gaseous GeCpMe3, name: (cyclopentadienyl)trimethylgermane; B2GP-PLYP-D3(BJ)//ωB97X-D3(BJ) (remark: not checked against measurements); vertical IE 8.07 eV; first adiabatic ionization energy 7.64 eV
Zn(Me-amd) adsorbed on Ni(111), Me-amd: N,N'-dimethylacetamidinate; r2SCAN+rVV10//rev-vdW-DF2 (remark: the same calculation in rev-vdW-DF2 missed its lab check; some starts fell apart, so it may be short-lived); E_f (vs. Zn(s), CH₄(g), NH₃(g), H₂(g)) 3.70 eV
slab of hexagonal wurtzite AlN(0001) in contact on both sides with the W-terminated surface of short-circuited WN(0001) electrodes, 8 cation planes thick, NiAs-type WN strained to fit the film, abrupt single-domain model; TASK on r2SCAN+rVV10 geometries (remark: the same calculation in HSE06 missed its lab check); electron barrier height for polarization directed away from the interface 3.11 eV; electron Schottky barrier height with polarization pointing toward the interface 3.88 eV; hole Schottky barrier height with polarization pointing away from the interface 2.92 eV; Schottky barrier for holes Φ_Bp (P toward the contact) 2.15 eV
amorphous In-Zn-O with In:Zn = 5:1, In atom (bonded to 5 O; to 4 O without the defect; 3.18 Å from the defect) at interstitial H (charge -1; as H on metal; nearest metals In at 1.9 Å, In at 2.3 Å, Zn at 2.6 Å, Zn at 2.9 Å and In at 3.2 Å); HSE06 on r2SCAN geometries (remark: such values missed their lab check, which had only other elements; a learned potential made the glass; usually not the lowest form at this charge); ¹¹⁵In NQCC (C_Q) 124 MHz